MACE-MPA-0 (machine-learned potential) gives Mg4HfAg5 [P4/mmm] a volume of 18.7 Å³ per atom. DFT-PBEsol predicts that SrYCuSTe2 [Cmcm] has a volume of 25.3 Å³ per atom. EAM (force field) predicts that Al5Cu2 [I4/mmm, No. 139] has a volume of 14.4 Å³ per atom. DFT-PBEsol gives AgRhTe4 [P2/m, No. 10] a volume of 25.2 Å³ per atom.